DFT results

PBEsol predicts that U<sub>2</sub>Hf (P6/mmm, hexagonal) has an elastic constant C13 of 39.45 GPa, an elastic constant C33 of 288.8 GPa, an elastic constant C44 of 115.8 GPa, a Poisson's ratio (Hill average) of 0.184, a longitudinal speed of sound in a polycrystal of 3.812 km/s and a transverse speed of sound in a polycrystal of 2.372 km/s.

r2SCAN predicts that AgIn2Ni2Pd (Amm2, #38) has a formation energy of -0.07 eV/atom.